First-principles data

compound & space group & case & functional & remark & v$_F$ (Fermi-surface average) [×10⁵ m/s] \\
\hline
lithium iridium boride (LiIrB) & Fddd, orthorhombic & relaxed using the r2SCAN functional, a the shortest axis and c the longest & HSE & - & 5.95 \\
BaCu2As2 & I4/mmm & r2SCAN structure & r²SCAN & - & 5.72 \\
Sr-Au-Al compound SrAu$_3$Al$_2$ & Pnma, orthorhombic & r²SCAN geometry, b < c < a setting & HSE & - & 5.69 \\
lanthanum iridium germanide (LaIr$_3$Ge$_2$) & P6/mmm, hexagonal & at the r2SCAN equilibrium geometry & GGA-PBEsol & - & 8.20 \\
mercury niobium fluoride (Hg$_3$NbF$_6$) & P$\bar{3}$1m, trigonal & at the r2SCAN equilibrium geometry & GGA-PBEsol & without dispersion, so weakly bound layers or chains may lie too far apart & 15.7 \\
hafnium vanadium silicide (HfVSi) & P4/nmm, tetragonal & at the r2SCAN equilibrium geometry & HSE & - & 6.23 \\
Ca3Au & Pnma & r2SCAN structure, axes c < a < b & LAK & - & 3.92 \\
ε-InNi & - & at the r2SCAN equilibrium geometry & r²SCAN + spin-orbit coupling & - & 7.09 \\